| Formula | Symmetry | Case | Method | Result |
|---|---|---|---|---|
| PdAg(11-20) surface | #187 | d_slab = 7.0 Å | r2SCAN meta-GGA | mean distance to the nearest neighbour 2.717 Å; distance between the film's outermost nuclei 5.627 Å; shortest distance between two atoms 2.635 Å |
| Sc4Ru3Co(100) surface | #139 | d_slab = 4.4 Å | r2SCAN meta-GGA | mean distance to the nearest neighbour 2.576 Å; distance between the film's outermost nuclei 2.585 Å; shortest distance between two atoms 2.536 Å |
| PtTeSe4 | C2/m | sheet, 1 layer | rVV10 | mean distance to the nearest neighbour 2.627 Å; height between the outermost atoms 3.225 Å; lattice constant a 3.866 Å; lattice constant b 6.688 Å |
| Sc2CoSi2(100) surface | #127 | d_slab = 12.2 Å | r2SCAN meta-GGA | mean distance to the nearest neighbour 2.452 Å; distance between the film's outermost nuclei 11.27 Å; shortest distance between two atoms 2.214 Å |
| IrPdGe2 | Pmn21 | (100) surface, 7.3 Å film | r2SCAN meta-GGA | mean distance to the nearest neighbour 2.424 Å; distance between the film's outermost nuclei 5.528 Å; shortest distance between two atoms 2.402 Å |
| TaMo2Si6(100) surface | #12 | d_slab = 17.8 Å | r2SCAN meta-GGA | mean distance to the nearest neighbour 2.552 Å; distance between the film's outermost nuclei 17.33 Å; shortest distance between two atoms 2.314 Å |
| CoPd2Al3(110) surface | #123 | d_slab = 8.2 Å | DFT (PBEsol) | mean distance to the nearest neighbour 2.495 Å; distance between the film's outermost nuclei 6.297 Å; shortest distance between two atoms 2.358 Å |
| Ag4Cu(110) surface | #123 | d_slab = 8.1 Å | r2SCAN meta-GGA | mean distance to the nearest neighbour 2.737 Å; distance between the film's outermost nuclei 6.148 Å; shortest distance between two atoms 2.572 Å |
| β-TeO3(10-10) surface | - | d_slab = 5.7 Å | HSE06 hybrid DFT | mean distance to the nearest neighbour 1.809 Å; distance between the film's outermost nuclei 6.543 Å; shortest distance between two atoms 1.753 Å |
| KRh2P2(100) surface | #139 | d_slab = 3.9 Å | r2SCAN meta-GGA | mean distance to the nearest neighbour 2.466 Å; distance between the film's outermost nuclei 2.711 Å; shortest distance between two atoms 2.209 Å |
| Zr2Ir6B | Fm-3m | (111) surface, 4.6 Å film | r2SCAN meta-GGA | mean distance to the nearest neighbour 2.228 Å; distance between the film's outermost nuclei 2.389 Å; shortest distance between two atoms 2.088 Å |
| Zr2CoNi | P21/m | (010) surface, 4.0 Å film | r2SCAN meta-GGA | mean distance to the nearest neighbour 2.422 Å; distance between the film's outermost nuclei 1.931 Å; shortest distance between two atoms 2.396 Å |
| U2Ni2Sn(100) surface | #127 | d_slab = 13.3 Å | DFT (PBEsol) | mean distance to the nearest neighbour 2.570 Å; distance between the film's outermost nuclei 11.35 Å; shortest distance between two atoms 2.497 Å |
| MnRhCoGa(110) surface | #216 | d_slab = 8.2 Å | DFT (PBEsol) | mean distance to the nearest neighbour 2.458 Å; distance between the film's outermost nuclei 6.420 Å; shortest distance between two atoms 2.370 Å |
| SrMg2Rh | Cmcm | (001) surface, 4.0 Å film | r2SCAN meta-GGA | mean distance to the nearest neighbour 2.734 Å; distance between the film's outermost nuclei 2.965 Å; shortest distance between two atoms 2.652 Å |
| K4PdAs2 | R-3m | (0001) surface, 9.2 Å film | r2SCAN meta-GGA | mean distance to the nearest neighbour 2.953 Å; distance between the film's outermost nuclei 6.873 Å; shortest distance between two atoms 2.353 Å |